DFT (PBE) gives Ba₂CaTi₃O₉ [Amm2] a calculated band gap of 2.25 eV.